Computed values

When Cu-site Mn (MnCu) (site 1 of 3) in Co3AgCu3 (space group P63mc) (with 16.7% manganese) is calculated with r²SCAN, the DOS near E_F (about ±0.4 eV) is 0.499 states/eV per atom, the spin polarization ratio near the Fermi energy is -45.18 %, the M_tot per cell is 14.36 μ_B and the highest spin moment of any atom is 3.384 μ_B.

When a neutral vacant Au site (VAu) in Zr2AuAl3 (space group R-3m) (48 atoms per supercell) is calculated with HSE, the DOS near E_F (about ±0.4 eV) is 0.584 states/eV per atom.

When P-site Se (SeP) in SrYPt2P2 (space group P-3m1) (1 of 8 replaced) is calculated with HSE, the DOS near E_F (about ±0.4 eV) is 0.178 states/eV per atom.

When a neutral Zn vacancy in Y3Zn4Ga4 (space group C2/m) (33-atom cell) is calculated with LDA, the DOS near E_F (about ±0.4 eV) is 0.375 states/eV per atom.

When Cr-site Fe (FeCr) in CaCr2B6 (space group Immm) (1 of 6 replaced) is calculated with GGA-PBEsol (remark: doubtful: the average over energy may be far from the value at the Fermi level itself, and can even change the other way), the DOS near E_F (about ±0.4 eV) is 0.446 states/eV per atom.

We ran optB86b-vdW on a neutral Zr-on-Ag antisite in ScZrIrAg (space group F-43m) (32-atom cell) and found that its DOS near E_F (about ±0.4 eV) is 0.813 states/eV per atom.

We ran GGA-PBEsol on Y-site Ta (TaY) in YNiGe (space group Pnma) (1 of 8 replaced) and found that its DOS near E_F (about ±0.4 eV) is 0.571 states/eV per atom.

When P-site Bi (BiP) in Nb5B2P (space group Fmmm) (1 of 4 replaced) is calculated with GGA-PBEsol, the DOS near E_F (about ±0.4 eV) is 0.316 states/eV per atom.

When SnGeIn4Te8 (space group P2/m) is calculated with rev-vdW-DF2, the DOS near E_F (about ±0.4 eV) is 0.345 states/eV per atom and the ΔE_mix vs. R-3m GeIn2Te4 and R-3m SnIn2Te4 is 0.365 meV per atom.

When C-site N (NC) in TiTaC2 (space group I41/amd) (1 of 16 replaced) is calculated with HSEsol, the DOS near E_F (about ±0.4 eV) is 0.219 states/eV per atom.

When Sc3RhCu2 (space group P-3m1) is calculated with HSE, the DOS near E_F (about ±0.4 eV) is 0.526 states/eV per atom.

When a neutral vacant Se site (VSe) (site 7 of 9) in Pt5SSe9 (space group P3m1) (45 atoms per supercell) is calculated with rVV10, the DOS near E_F (about ±0.4 eV) is 0.309 states/eV per atom.

We ran WC on Ga substituting for Au in Co3AuN (space group Pm-3m) (1 in 8) and found that its DOS near E_F (about ±0.4 eV) is 1.079 states/eV per atom, its spin polarization ratio near the Fermi energy is -58.31 %, its M_tot per cell is 30.01 μ_B and its highest spin moment of any atom is 1.269 μ_B.

When Sc2AgGa (space group P4/mmm) is calculated with r2SCAN+D3(BJ)-ATM, the DOS near E_F (about ±0.4 eV) is 0.662 states/eV per atom.

When a neutral Mg self-interstitial (Mg_i) in Mg2La3Ga9 (space group C2/m) (28 atoms per supercell) is calculated with r²SCAN, the DOS near E_F (about ±0.4 eV) is 0.302 states/eV per atom.

We ran r2SCAN+SOC on neutral antisite Pt on the Nb sublattice (PtNb) in Nb3Mo3PtAl (space group R3) (32 atoms per supercell) and found that its DOS near E_F (about ±0.4 eV) is 0.885 states/eV per atom.

We ran SOGGA11 on a neutral H interstitial defect (H_i) in TiV2Cr (space group P4/mmm) (32 atoms per supercell) and found that its DOS near E_F (about ±0.4 eV) is 1.383 states/eV per atom.

We ran r²SCAN on CuCo2Sn2 (space group P2/c) and found that its DOS near E_F (about ±0.4 eV) is 0.535 states/eV per atom, its spin polarization ratio near the Fermi energy is -15.68 % and its highest spin moment of any atom is 0.974 μ_B.

We ran AM05 on a neutral O interstitial defect (O_i) in titanium monosilicide (space group Cmcm) (24 atoms per supercell) and found that its DOS near E_F (about ±0.4 eV) is 0.489 states/eV per atom.

We ran HSE on a neutral vacant Nb site (VNb) in HfNbMo2N4 (space group P3m1) (32 atoms per supercell) and found that its DOS near E_F (about ±0.4 eV) is 0.361 states/eV per atom.

We ran GGA-PBEsol on a neutral Nb vacancy (site 3 of 6) in Nb14PtSn (space group Cmmm) (32-atom cell) and found that its DOS near E_F (about ±0.4 eV) is 1.048 states/eV per atom.

We ran OFR2 on Ga2Al3O8 (space group C2/m) and found that its DOS near E_F (about ±0.4 eV) is 0.390 states/eV per atom.

When Pt4Zn3Au (space group Fmm2) is calculated with GGA-PBEsol, the DOS near E_F (about ±0.4 eV) is 0.402 states/eV per atom, the G_Hill is 43.34 GPa, the VRH Young's modulus is 121.2 GPa, the maximum phonon frequency at Γ (simulation cell) is 197.6 cm^-1, the ΔE_mix vs. Pmmn PtZn and Pmmn PtAu is -0.523 meV per atom and the VRH Poisson's ratio is 0.398.

When Co4SiGe (space group Pmc21) is calculated with GGA-PBEsol, the DOS near E_F (about ±0.4 eV) is 1.072 states/eV per atom, the spin polarization ratio near the Fermi energy is -8.05 % and the highest spin moment of any atom is 0.389 μ_B.

When ZrIrCuGa (space group F-43m) is calculated with GGA-PBEsol, the DOS near E_F (about ±0.4 eV) is 0.613 states/eV per atom.

When layered perovskite Sr2RuO4 (space group I4/mmm) is calculated with HSE, the DOS near E_F (about ±0.4 eV) is 0.368 states/eV per atom.

When ZrBi(001) surface (space group P213) (11.5 Å thick film) is calculated with TASK, the DOS near E_F (about ±0.4 eV) is 0.515 states/eV per atom.

We ran SCAN+rVV10 on Ag-site Au (AuAg) in Pd3AgZn (space group C2/m) (1 of 6 replaced) and found that its DOS near E_F (about ±0.4 eV) is 0.439 states/eV per atom.

We ran r²SCAN on a neutral vacant Rh site (VRh) (next to 6 Ga and 3 Mg) in MgRhGa (space group P31m) (27 atoms per supercell) and found that its DOS near E_F (about ±0.4 eV) is 0.366 states/eV per atom.

When vanadium-site Ca (Ca_V) in D022 vanadium trialuminide (space group I4/mmm) (1 of 9 replaced) is calculated with HSE, the DOS near E_F (about ±0.4 eV) is 0.180 states/eV per atom.

When N substituting for C (site 1 of 2) in Nb2TiC3 (space group C2/m) (1 in 18) is calculated with optPBE-vdW, the DOS near E_F (about ±0.4 eV) is 0.339 states/eV per atom.

When LaZnAl (space group Imm2) is calculated with HSE (remark: doubtful: the average over energy may be far from the value at the Fermi level itself, and can even change the other way), the DOS near E_F (about ±0.4 eV) is 0.424 states/eV per atom.